DFT results

Within DFT (LDA), monoclinic ZrSe2I2 [C2/m] is found to have a formation enthalpy of -1.2 eV atom⁻¹.
Mg2CdZnS4 [R3m] was studied in DFT (PBEsol), where its formation enthalpy equals -1.0 eV atom⁻¹.